{"compound": "HfZrN2", "space_group": "R-3m", "system": "point defect Pb_Zr, 1 in 7", "method": "PET-OMAD-S (machine-learned potential)", "substitution energy [eV]": 6.60}